Cd5ZnTe6 (space group C2/m) by MACE-MPA-0 (machine-learned potential) → volume 29.8 Å³/atom
Hf3CN2 (space group C2/m), C2/m order with 50% unlike pairs by GGA-PBEsol → volume 11.7 Å³/atom
Au2ClBr (space group Amm2) by GGA-PBEsol → energy of formation 0.08 eV/atom
Ba2ScTaO6 (space group Amm2) by GGA-PBE (remark: doubtful) → hole mass (harmonic mean over directions) 1.633 m_e